Computed values

[Co(C2H7NO)(H2O)4]²⁺(aq) ⇌ [Co(C2H7NO)(OH)(H2O)3]⁺(aq) + H⁺(aq), ligand, in any protonation state: ethanolamine
functional: LC-ωPBE-D3(BJ)/SMD//B3LYP-D4 with no outer waters and a literature proton hydration energy
remark: the same calculation in ωB97M-V/SMD missed its lab check; the method's mean absolute error on like measurements is 4.1 log units
dissociation constant (pKa, 25 °C): 11.3

SiH3CH3 adsorbed on Si-terminated HfSi(210) (axes b < c < a)
functional: RPBE//rev-vdW-DF2
remark: the same calculation in rev-vdW-DF2 missed its lab check
surface binding energy of the adsorbate, Eb (negative if bound): -0.49 eV
formation energy referenced to gas-phase CH4, SiH4 and H2: -0.16 eV

diamond cubic Si [Fd-3m], substitutional zirconium atom, neutral, Zr relaxed off the site, 1e20 defects/cm³
functional: r2SCAN + T-matrix and Boltzmann transport
remark: this method missed its lab check
phonon thermal conductivity degradation (T = 300 K): 62 %
extra thermal resistivity at T = 300 K: 10 m K/kW

Pca2₁ HfO2 with 3.12% Ca on cation sites, compensated by vacancies on 1.56% of O sites, (001) film at -3% biaxial strain, one quasi-random Hf31CaO63 cell, uniform polarization reversal through the tetragonal structure
functional: r2SCAN+rVV10
remark: not checked against measurements
polarisation switching barrier: 74.5 meV per formula unit
energy of the switched state relative to the initial state, with the dopant sites unchanged: 24.8 meV per formula unit
Ps = ΔP/2 along the c axis: 58.1 μC/cm²

Al_Ga-H complex near the a-SiO2/a-InGaZnO4 interface, 2.6 Å into the amorphous InGaZnO4 from interface 1
functional: r2SCAN
remark: one site in one model; this method missed its lab check
length of the O-H bond, charge +1: 1.007 Å
harmonic ν(O-H) at charge state +1: 2891 cm-1
anharmonic O-H stretch LVM frequency, charge state +1: 2393 cm-1
harmonic O-D stretching-mode wavenumber in the +1 charge state: 2105 cm-1
anharmonic fundamental O–²H stretch wavenumber, charge state +1: 1855 cm-1

surface reaction MoO(CH2CHCH2)_ads → Mo(CH2CHCH2)_ads + O_ads on single-crystal Mo(110)
functional: rev-vdW-DF2
remark: this method puts whole depositions too far uphill
ΔE_rxn (species adsorbed separately): 0.08 eV

La2Zn5Sn [Cmcm], r2SCAN structure, axes a < c < b
functional: r2SCAN with spin–orbit coupling
areal ballistic conductance for transport normal to the (001) plane: 0.249 ×10¹⁵ S/m²
areal ballistic conductance for transport normal to the (100) plane: 0.355 ×10¹⁵ S/m²
areal ballistic conductance for transport normal to the (010) plane: 0.193 ×10¹⁵ S/m²
areal ballistic conductance for transport normal to the (110) plane: 0.348 ×10¹⁵ S/m²
areal ballistic conductance for transport normal to the (101) plane: 0.339 ×10¹⁵ S/m²
areal ballistic conductance for transport normal to the (011) plane: 0.241 ×10¹⁵ S/m²

gas-phase reaction MoF3(OH)2 → MoF2(OH)2 + F
functional: a collision-limit estimate on PBE0-D3(BJ)
remark: not checked against measurements
log10 of the upper limit to the high-pressure-limit rate constant (s⁻¹) at 200 °C: -28.5
log10 of the upper limit to the high-pressure-limit rate constant (s⁻¹) at 300 °C: -20.5
log10 of the upper limit to the high-pressure-limit rate constant (s⁻¹) at 400 °C: -14.8

C2H5* dissociation to CH3CH* + H* on the CoSi2(110) surface exposing both Co and Si
functional: rev-vdW-DF2
remark: this method missed its lab check
activation energy from the adsorbed reactant: 0.52 eV

Ca and Ti co-doped wurtzite GaN (16.7% and 16.7% of cation sites, respectively), stress-free, one quasi-random Ga32Ca8Ti8N48 cell
functional: r2SCAN+rVV10
remark: not checked against measurements
low-frequency dielectric constant for E ⊥ c, clamped cell: 11.67
εzz (static, z ∥ c) at constant strain: 13.84

an O vacancy near the interface of amorphous Al2O3 on amorphous InGaZn4O7, 1.9 Å into the amorphous Al2O3 from interface 1, total charge +1, reaction: H in the O vacancy → the vacancy + H on a nearby anion
functional: r2SCAN
remark: one path at one site in one model; may include a change elsewhere in the stack; the products have a lower arrangement; only H's modes are counted; not checked against measurements
ZPE(TS) − ZPE(initial state), H isotope: -0.094 eV
ZPE correction to the forward barrier (D): -0.066 eV
ZPE(transition state) − ZPE(final state) for hydrogen: -0.225 eV
zero-point vibrational energy correction to the reverse activation barrier, deuterium isotope: -0.159 eV
change in reaction energy due to zero-point energy, for hydrogen: 0.131 eV
ZPE correction to the reaction energy (D): 0.093 eV

gas-phase reaction GeH2Et2 → GeH2Et + Et
functional: ωB97M-V//PBE0-D3(BJ)
bond dissociation enthalpy, ΔH_298: 312.0 kJ mol⁻¹
ΔG (298 K, 1 bar): 253 kJ mol⁻¹
ΔG (500 K, 1 bar): 212 kJ mol⁻¹
ΔG (700 K, 1 bar): 171 kJ mol⁻¹

MgF2 (110) surface, reaction MgBr2* → Mg vacancy + MgBr2(g) at a top Mg atom (originally bonded to 5 F), 1.58 nm² cell
functional: r2SCAN+rVV10
remark: not checked against measurements; a state may be metastable
ΔE_des of the etch product: 4.32 eV

4H-SiC [P63mc], carbon antisite on the silicon site next to a hydrogen interstitial, 4H polytype, charge +1, Cs symmetry, local vibrational mode: the 4th highest of 6, in a phonon gap
functional: r2SCAN
squared amplitude of the normalized mass-weighted eigenvector on a C atom 1.09 Å from the defect H: 0.32
fractional contribution to the mode's kinetic energy from one C neighbor 1.53 Å from the defect C (top contributor of 2 such neighbors): 0.11
E_kin(atom)/E_kin(mode) for one C at 1.54 Å from the defect C: 0.08
fractional contribution of the defect's carbon atom to the kinetic energy of the mode: 0.07
fraction of the mode's kinetic energy on a nearby Si atom: 0.07
fractional contribution of the defect's hydrogen atom to the kinetic energy of the mode: 0.04

stack of SiO2 on relaxed Si0.75Ge0.25(001), interface 1
functional: TASK
remark: one small model of the interface; the alloy is an ordered stand-in; the same calculation in HSE06 missed its lab check
ΔEv (Si0.75Ge0.25 VBM − a-SiO2 VBM): 3.94 eV
conduction band minimum of amorphous SiO2 relative to the Si0.75Ge0.25 conduction band minimum: 3.62 eV

monoclinic Al7GaN8 [Cm], magnesium-on-gallium substitution, an ordered alloy
functional: DD-RSH-CAM
remark: a further charge may be stable; this method missed its lab check
highest stable defect charge state: 0.00 e
lowest stable defect charge state: -1 e